Computed values

PBEsol on HSE06 geometries run on wurtzite AlN, Ge_Al-Va_N complex, charge -3, spin 1/2, about Cs symmetry, nucleus: N with 4 Al at 1.88 to 1.92 Å, 3.76 Å from the atom with the most spin, mean of 2 alike finished: isotropic part of the nitrogen-14 hyperfine tensor = 10.6 MHz, nitrogen-14 anisotropic hyperfine parameter (A∥ − a)/2 = 1.64 MHz, ¹⁴N quadrupole coupling constant e²qQ/h = 0.12 MHz, spin density integrated over the atom's Voronoi cell = 0.037 electrons